- gas-phase reaction BF3(py) → BF3 + pyridine, py: pyridine: r2SCAN-D4//PBE0-D3(BJ) (remark: this method missed its lab check) bond dissociation enthalpy at 298 K 103.8 kJ/mol